## NaBeF3 [Pbcm]
HSE results
calculated smallest direct gap: 9.48 eV